First-principles data

Fr2AgAsCl6 (Fm-3m), +2.4% biaxial strain parallel to (001), zero out-of-plane strain by r²SCAN → lowest ω_opt(Γ) (< 0 if imaginary) 23.40 cm-1, ε_∞ (isotropic average) 4.283, directionally averaged long-wavelength refractive index 2.070, n_e − n_o 0.047
Al5InSbAs5 (Cm) by r²SCAN → m_h* (harmonic average over directions) 0.239 m0, highest phonon frequency at q = 0 for the cell used in the calculation 380.9 cm-1, E_mix (ref. In6SbAs5 and Al6SbAs5, both Cm) 7.503 meV atom⁻¹
Mg2AlSi (Amm2) by PBEsol → B_0 57 GPa
PdP2O6 (Pmna), under uniaxial strain of +1.5% in the [100] direction by HSE06 → calculated bandgap energy 4.0 eV
zinc silicon nitride (R3m) by r²SCAN+rVV10 → m_h* (harmonic average over directions) 0.682 m0
MgZn4S3Se2 (R3m) by LDA → formation energy -0.9 eV atom⁻¹
GaAlAsSb (P3m1) by PBEsol → formation energy -0.2 eV atom⁻¹
Y3LiAl3Ge2 (P-62m) by PET-MAD-S 1.6 (machine-learned potential) → G_Hill 49.91 GPa, VRH Young's modulus 120.6 GPa, C11 120.2 GPa, C12 35.20 GPa, C13 48.00 GPa, C33 117.7 GPa
Ba3SrCd2S6 (Cm) by r²SCAN → formation energy -1.8 eV atom⁻¹
Hf2Ti2O (P4/mmm), +2% uniaxial strain along [110] by r²SCAN → average lateral strain -0.409 %
NiCu2Ag2 (Cm) by r²SCAN → mass per unit volume 9.842 g/cm3, ⟨d_NN⟩ 2.583 Å, unit cell dimension a 8.375 Å, b-axis length 3.798 Å, c lattice constant 5.871 Å, lattice angle β of the conventional cell 133.5 degrees
Y2PTe (R-3m) by r²SCAN → formation energy -1.8 eV atom⁻¹
HfZr2Ti6CN2 (Cm) by PBEsol → D(E) averaged from about 0.4 eV below to about 0.4 eV above E_F 0.694 states/eV per atom, G_Hill 86.13 GPa, VRH Young's modulus 215.9 GPa, highest phonon frequency at q = 0 for the cell used in the calculation 678.8 cm-1, E_mix (ref. Zr3Ti6CN2 and Hf3Ti6CN2, both C2/m) -0.752 meV atom⁻¹, Poisson's ratio (Hill) 0.253
Zn3LaAl8 (P3m1) by PBEsol → calculated bandgap energy 0.0 eV
ZnHg3Te4 (R3m), on the lattice of CdHg3Te4 by revM06 → calculated E_g (direct) 1.382 eV
strontium plumbate (C2/m) by PBEsol (remark: doubtful) → ε_∞ (isotropic average) 5.175, directionally averaged long-wavelength refractive index 2.275